Simulation summary

We ran r2SCAN+rVV10 on InSb4Se7 in P-3m1 and found that its volume per atom is 26.8 A^3/atom. We ran MACE-MPA-0 (machine-learned potential) on Ti3Co13 in P-6m2 (at 16 GPa) and found that its volume per atom is 10.7 A^3/atom.